Calculations on mullite-type Al8O5(BO4)(BO3)3 with r2SCAN yield a CBM effective mass of 0.63 m_e.
With r2SCAN, we obtain for Na4Au2SbAs in Amm2 a CBM effective mass of 0.20 m_e.
Calculations on RbKOs2O8 in I-4m2 with r2SCAN yield a CBM effective mass of 14.00 m_e.
Calculations on Ca2BN2Br in R-3m with r2SCAN yield a CBM effective mass of 0.43 m_e.
Calculations on Na5NdW4O16 in I41/a with r2SCAN yield a CBM effective mass of 7.80 m_e.
With r2SCAN+rVV10, we obtain for KHgPdCl6 in C2 a CBM effective mass of 15.00 m_e.
With r2SCAN+U+rVV10, we obtain for Rb2AgFeCl6 in Fm-3m a CBM effective mass of 1.80 m_e.
With r2SCAN+U, we obtain for K2Ni(CO3)2 in R-3m a CBM effective mass of 3.50 m_e.